With r2SCAN meta-GGA, we obtain for the (11$\bar{2}$0) surface of intermetallic Pt$_{7}$Ni$_{2}$ [P$\bar{3}$1m] (thickness t = 7.1 Å) a theoretical bandgap of 0.00 eV. Calculations on intermetallic Fe$_{4}$Pt$_{2}$Pd$_{3}$ [C2/m] with PBEsol+DMFT yield a theoretical bandgap of 0.00 eV.